Within r2SCAN+rVV10, a parallel bilayer of MoSi2N4 sliding from AbBcBbA BcCaCcB to AbBcBbA CaAbAaC stacking (at +2% biaxial strain, sites lettered from the bottom, anions in capitals) (remark: this method missed its lab check) is found to have a domain wall width w_shear (FK model) of 6.67 nm.